At the r2SCAN level, rhombohedral Mn5Al8 shows a B_0 of 87 GPa.